Task: estimate the LAK on r2SCAN geometries result for BAs:O (F-43m, [O] = 1.1×10²¹ cm⁻³, 3.12% of the As sublattice) (periodic doping, neutral dopants in a C2v configuration, cell held at the pristine r2SCAN size and shape, no spin-orbit interaction) (remark: not checked against measurements; another form is close in energy, and other methods may prefer it; the conduction band edge is ill-defined).
Answer: doping-induced shift of the lowest level of the split conduction band edge (minority spin) -0.307 eV, spectral weight carried by the lowest level split from the bottom of the conduction band, for minority spin 29 %, doping-induced shift of the second-lowest level of the split conduction band edge (minority spin) 0.071 eV, CBM spectral weight in the second lowest of its split levels (minority spin) 23 %, change on doping of the energy of the third-lowest level split off the conduction band edge, minority-spin channel 0.345 eV and share of spectral weight in the third-lowest sublevel of the split CBM, minority spin 43 %

Q: What does optB86b-vdW give for a bilayer of BiTeI (I-Bi-Te from the bottom) on BiTeI (Te-Bi-I from the bottom) in AbC AbC stacking (site letters run upward through the stack, cations lowercase and anions uppercase) (remark: not checked against measurements)?
A: The valence band edge Ev relative to the vacuum above the top surface is -5.653 eV and the CBM vs. vacuum (top surface) is -4.203 eV.

Task: estimate the PBEsol result for Zn_4 on single-layer MoTe2 (most favorable adsorption geometry found, cluster unreacted with the surface) (remark: the same calculation in r2SCAN+rVV10 missed its lab check).
Answer: Eb/n relative to isolated adatoms (positive = attractive) 0.31 eV, E_(N−1) + E1 − EN (adsorbed clusters and isolated adatom) 0.37 eV, formation energy per metal atom (reference: bulk metal) 1.07 eV, average binding energy per atom of the supported cluster, free-atom reference (positive = bound) 0.51 eV and ΔE of fission into supported clusters of size 2 and 2 0.70 eV

Q: What does ωB97M-V/C-PCM//B3LYP-D4 give for low-k organosilicate cluster model Si(CH3)2O(SiH2O) (ring), Si-O bond of Si(CH3)2-O, aqueous cleavage by H3PO4 (plus 3 explicit H2O, etchant conc. 1 M, proceeding associatively) (remark: this method missed its lab check)?
A: The complexation free energy at 25 °C (reactant complex minus separated reactants) is 29.4 kJ/mol, the relative Gibbs energy of TS1 (Si-O formation, 25 °C, separated reactants taken as zero) is 29.8 kJ/mol, the Gibbs free energy at 25 °C of adduct intermediate Int1 referenced to the infinitely separated reactants is 28.1 kJ/mol, the relative Gibbs energy of the adduct INT2 (25 °C, separated reactants as zero) is 51.3 kJ/mol, the free energy of the third transition state (Si-O bond breaking) with respect to the isolated reactants at 25 °C is 56.2 kJ/mol and the ΔG of the product complex vs. separated reactants (25 °C) is -93.3 kJ/mol.

Task: estimate the PBEsol on HSE06 geometries result for B on Al's site next to Si on Al's site in wurtzite AlN (P63mc) (charge 0, spin 1/2, about C1 symmetry, nucleus: Al with 4 N at 1.89 to 1.94 Å, 3.09 Å from the atom with the most spin) (remark: the isotropic part lacks core polarization).
Answer: isotropic component of the aluminum-27 hyperfine interaction 34.9 MHz and axial part b of the aluminum-27 hyperfine interaction (A∥ = A_iso + 2b) 1.84 MHz

Q: What does LAK on r2SCAN geometries give for an In atom (bonded to 5 O; to 4 O without the defect; 3.63 Å from the defect) at interstitial H (charge -1; as H on metal; nearest metals Zn at 1.7 Å, Zn at 1.7 Å, Zn at 2.5 Å, Zn at 2.7 Å and In at 3.0 Å) in amorphous In-Ga-Zn oxide (In:Ga:Zn = 2:1:3) (remark: such values missed their lab check, which had only other elements; a learned potential made the glass; usually not the lowest form at this charge; includes a lasting rearrangement of the glass)?
A: The ¹¹⁵In C_Q is -253 MHz.

Task: estimate the ωB97M-V/C-PCM//B3LYP-D4 result for the In-P bond-breaking step in wet etching of InP (modeled by the In(OH)2(H2O)-PH2 cluster) by liquid water (hydrolysis pathway, in pure water, 6 extra water molecules treated explicitly) (remark: this method missed its lab check; the change with temperature is unreliable; the metal has fewer neighbors than in many solids, so may react far more easily than its film; the metal may hold too few waters; ωB97M-V's barriers on metals are below measured ones).
Answer: log10 of the per-bond transition state theory rate in s⁻¹ at 80 °C in pure H2O -3.4 and log10 of the per-bond transition state theory rate in s⁻¹ at 160 °C in pure H2O -0.3

Q: What does LAK on r2SCAN geometries give for wurtzite CdSe (P63mc) with Cl on 2.78% of the Se sites (4.9×10²⁰ cm⁻³) (periodic array of neutral dopants, at the undoped r2SCAN+rVV10 lattice, no spin-orbit coupling) (remark: not checked against measurements)?
A: The n/ND is 1.

Task: estimate the HSE06 ΔSCF on r2SCAN geometries result for a Zn atom (with a share of the trapped electrons; neighbours O at 1.99, 2.06 and 2.12 Å; nearest metal Zn at 2.38 Å; 4.31 Å from the defect) at interstitial H (charge -1; as a hydroxyl; nearest metals Ga at 2.4 Å, Zn at 2.6 Å, Zn at 2.7 Å, Zn at 3.1 Å and Ga at 3.2 Å) in amorphous gallium zinc oxide with an atomic Ga:Zn ratio of 2:1 (remark: not checked against measurements; a learned potential made the glass; metals trap two of the electrons; without the cell's charged background, about 0.2 eV higher per unit of positive charge).
Answer: Zn 2p core-level shift (CLS) from the mean Zn binding energy in the pristine film -0.46 eV

Q: What does HSE06 give for a P vacancy near the interface of pseudomorphic In0.5Ga0.5As on InP(001) (2.3 Å into the InP from interface 1, at a site bonded to 4 In) (remark: one site in one model; one charge is only metastable; this method missed its lab check)?
A: The +3/+1 trap level above the InP valence band edge is 0.22 eV, the E_CBM(InP) − ε(+3/+1) is 1.10 eV, the +2/+1 trap level above the In0.5Ga0.5As valence band edge is -0.48 eV, the E_CBM(In0.5Ga0.5As) − ε(+2/+1) is 0.99 eV, the +2/+1 trap level above the InP valence band edge is -0.01 eV and the E_CBM(InP) − ε(+2/+1) is 1.33 eV.

Q: What does DD-r2SCAN give for Ca on La's site next to N on O's site in rhombohedral LaAlO3 (R-3c) (in its lowest form at each charge) (remark: rough, as the host's stress is far from linear; the supercell may bias an open shell's anisotropy; depends on the cell's size; not checked against measurements)?
A: The change in formation energy per unit tensile biaxial strain in the (001) plane for charge state +3 with the Fermi level at the valence band maximum is -108 meV/%, the strain derivative of the defect formation energy for uniaxial stress along [100] (tensile strain positive), charge state +3, EF at the VBM, minimum over defect orientations is -68 meV/% and the strain coefficient of the formation energy (tension positive) for uniaxial loading along [100] with free lateral relaxation, most positive over orientations, charge +3, Fermi level at EV is 19 meV/%.

Q: What does ωB97X-D3(BJ) give for the gas-phase conversion of Sn(CH3O)(CH3)3 to Sn(CH3O)2(CH3)2 via protonolysis by CH3OH with release of CH4?
A: The entropy of activation at 298 K and 1 bar (singlet pathway, from separated reactants) is -177.1 J/(mol K) and the ZPE correction to the singlet barrier height measured from the isolated reactants is -5.1 kJ/mol.

Task: estimate the RPBE//rev-vdW-DF2 result for the reaction Rh(MeCp)(chd)* + H* → Rh(chd)* + MeCpH* on Rh(211) (MeCpH: 1-methylcyclopentadiene, chd: 1,3-cyclohexadiene) (remark: this method puts whole depositions too far uphill; an adsorbate's ring lies on the surface, and has nearly left its metal).
Answer: ΔE of reaction with adsorbates at infinite separation -2.14 eV

Q: What does r²SCAN give for an O atom (bonded to 1 In and 2 Ga; 2.86 Å from the defect) at an O vacancy (charge 0; the missing O was bonded to 2 In and 1 Ga; nearest metals In at 1.6 Å, Ga at 1.7 Å, In at 2.6 Å, In at 3.3 Å and In at 3.6 Å) in amorphous indium gallium oxide with an atomic In:Ga ratio of 2:1 (remark: such values missed their lab check; a learned potential made the glass)?
A: The ¹⁷O NMR quadrupolar coupling parameter C_Q is 5.21 MHz and the quadrupolar asymmetry parameter ηQ is 0.52.

Task: estimate the r2SCAN ΔSCF result for a sulfur substitutional on carbon next to a vanadium substitutional on silicon in 4H-silicon carbide (4H polytype, charge +3, on the C site with 4 Si at 1.89 Å and the Si site with 4 C at 1.88 to 1.89 Å, atom: S with 3 Si at 2.20 Å and 1 V at 2.47 Å, part of the defect) (remark: such values missed their lab check, which had only other elements).
Answer: S 2p BE shift referenced to the sulfur-on-carbon defect with charge +2 -0.12 eV, initial-state component of the S 2p XPS chemical shift, referenced to sulfur substituting for carbon in the +2 charge state 0.00 eV and final-state screening term in ΔEB(S 2p) relative to S_C(q = +2) -0.12 eV

Q: What does rev-vdW-DF2 give for H2* → 2 H* over MeCp-covered Ru(0001) at a MeCp density of 2.5 nm⁻² (1.59 nm² surface supercell)?
A: The H–H separation in the transition state of the bond undergoing scission is 1.06 angstrom, the magnitude of the imaginary vibrational wavenumber at the saddle point, slab kept rigid is 461 1/cm and the net adsorbate charge at the transition state from Bader analysis is -0.14 e.